Y4Ga5Si2 (space group P2/m, no. 10) | r²SCAN | bare plasma frequency ωpl: 3.68 eV | Fermi-surface rms average of vF: 4.84 ×10⁵ m/s | ρλ: 18.8 ×10⁻¹⁶ Ω m² | smallest intraband plasma frequency: 3.52 eV | max. plasma freq.: 3.92 eV | ρ × λ (best axis): 17.5 ×10⁻¹⁶ Ω m²
Zr4RhIr (space group I422, no. 97) | r²SCAN | absorption cross section per particle volume (C_abs/V) for a small sphere immersed in water, 400 to 700 nm: 14 μm²/μm³ | absorption cross section per particle volume (C_abs/V) for a small sphere immersed in water, 700 to 1350 nm: 4.9 μm²/μm³
UFeAl (space group Amm2) | r²SCAN | mean Bader basin volume V_Bader of U: 21.3 Å^3 | mean Bader basin volume V_Bader of Fe: 19.0 Å^3 | mean Bader basin volume V_Bader of Al: 11.7 Å^3
Rb4Ru2OCl10 (space group I4/mmm, no. 139) | r2SCAN+rVV10 | absolute value of the nuclear quadrupole coupling constant of oxygen: 0.751 MHz | highest-frequency O NQR line: 0.225 MHz